Simulation summary

Q: What does PBEsol give for indium substituting for vanadium in tetragonal zircon BVO (I4<sub>1</sub>/amd, No. 141) (on 1 of 6 sublattice sites)?
A: The a-axis lattice constant is 7.233 Å, the c is 6.545 Å, the average distance from the impurity site to the 4 nearest atoms is 2.022 Å and the per-atom volume change ΔV/V<sub>0</sub> is 0.221 %.

Task: estimate the r2SCAN result for Co2Cu5Al5 (P3m1).
Answer: a-axis lattice constant 2.699 Å and c 24.19 Å

Task: estimate the r2SCAN result for cobalt substituting for nickel in Na<sub>2</sub>NiO<sub>2</sub> (Cmc2<sub>1</sub>, No. 36) (on 1 of 6 sublattice sites).
Answer: a-axis lattice constant 2.829 Å, unit cell dimension b 10.09 Å, c 8.261 Å, average distance from the impurity site to the 4 nearest atoms 1.955 Å and per-atom volume change ΔV/V<sub>0</sub> 1.343 %

Q: What does HSE06 give for ruthenium substituting for magnesium in magnesium acetylide (P4<sub>2</sub>/mnm, No. 136) (on 1 of 16 sublattice sites)?
A: The a-axis lattice constant is 3.910 Å, the c is 4.894 Å, the average distance from the impurity site to the 2 nearest atoms is 2.044 Å and the per-atom volume change ΔV/V<sub>0</sub> is -1.992 %.

Q: What does r2SCAN give for arsenic substituting for nitrogen in rock salt yttrium mononitride (Fm-3m, No. 225) (on 1 of 27 sublattice sites)?
A: The a-axis lattice constant is 4.935 Å, the average distance from the impurity site to the 6 nearest atoms is 2.638 Å and the per-atom volume change ΔV/V<sub>0</sub> is 2.419 %.

Q: What does r2SCAN give for calcium substituting for sodium in KNaTa<sub>2</sub>O<sub>6</sub> (Fm-3m, No. 225) (on 1 of 4 sublattice sites)?
A: The a-axis lattice constant is 7.946 Å, the average distance from the impurity site to the 12 nearest atoms is 2.756 Å and the per-atom volume change ΔV/V<sub>0</sub> is 0.376 %.

Q: What does r2SCAN+rVV10 give for CdI2-type silicon disulfide (P-3m1, No. 164)?
A: The a-axis lattice constant is 3.280 Å and the c is 5.877 Å.

Task: estimate the PBEsol result for MnCo<sub>2</sub>Sn (P4/mmm, No. 123).
Answer: a-axis lattice constant 4.064 Å and c 3.135 Å

Task: estimate the r2SCAN+D3(BJ) result for In<sub>2</sub>Se<sub>5</sub> (C2/m, No. 12).
Answer: a-axis lattice constant 12.70 Å, unit cell dimension b 3.936 Å, c 9.216 Å, volumetric mass density 5.418 g/cm^3, nearest-neighbor distance averaged over all atoms 2.581 Å and cell angle beta (conventional cell) 123.8 deg

Q: What does r2SCAN+D3(BJ) give for tin sesquioxide (C2/m, No. 12)?
A: The a-axis lattice constant is 14.60 Å, the unit cell dimension b is 3.213 Å, the c is 7.920 Å, the volumetric mass density is 6.005 g/cm^3, the nearest-neighbor distance averaged over all atoms is 2.072 Å and the cell angle beta (conventional cell) is 121.8 deg.

Q: What does r2SCAN give for Nb<sub>2</sub>TiC<sub>3</sub> (C2/m, No. 12)?
A: The a-axis lattice constant is 5.431 Å, the unit cell dimension b is 9.407 Å and the c is 5.429 Å.

Q: What does PBEsol give for Ru substituting for Ga in Heusler Co2MnGa (Fm-3m) (1 in 8)?
A: The a-axis lattice constant is 5.653 Å, the average distance from the impurity site to the 8 nearest atoms is 2.421 Å and the per-atom volume change ΔV/V<sub>0</sub> is 1.083 %.

Q: What does r2SCAN give for C substituting for N (site 3 of 4) in Hf6TiN7 (I4/mmm) (14.3% C)?
A: The a-axis lattice constant is 3.190 Å, the c is 31.58 Å, the average distance from the impurity site to the 6 nearest atoms is 2.265 Å and the per-atom volume change ΔV/V<sub>0</sub> is 1.082 %.

Task: estimate the r2SCAN result for antimony substituting for selenium (site 2 of 5) in Cd<sub>2</sub>Hg<sub>8</sub>S<sub>5</sub>Se<sub>5</sub> (Cm, No. 8) (with 20% antimony).
Answer: a-axis lattice constant 31.50 Å, unit cell dimension b 4.247 Å, c 8.455 Å, average distance from the impurity site to the 4 nearest atoms 2.760 Å and per-atom volume change ΔV/V<sub>0</sub> 1.423 %

Q: What does r2SCAN give for NbPtPd<sub>4</sub> (Cmmm, No. 65)?
A: The a-axis lattice constant is 3.939 Å, the unit cell dimension b is 11.72 Å, the c is 3.974 Å, the volumetric mass density is 12.92 g/cm^3, the nearest-neighbor distance averaged over all atoms is 2.739 Å and the mean interatomic distance between palladium and its 12 nearest neighbouring atoms is 2.797 Å.

Q: What does HSE06 give for LaInO3 (Imma)?
A: The a-axis lattice constant is 5.814 Å, the unit cell dimension b is 8.379 Å, the c is 5.788 Å, the volumetric mass density is 7.107 g/cm^3, the nearest-neighbor distance averaged over all atoms is 2.189 Å and the mean interatomic distance between indium and its 6 nearest neighbouring atoms is 2.161 Å.